Calculated properties

According to r2SCAN, monoclinic HfO2 in P21/c has a mh* (harmonic average over directions) of 2.509 m0.

At the PET-OMAD-S (machine-learned potential) level, delta3-molybdenum mononitride (+2.25% shear strain between [0001] and [1-100]) (remark: doubtful) shows a total energy per atom referenced to zero strain of 2.159 meV atom⁻¹ and a stress in shear of 5.996 GPa.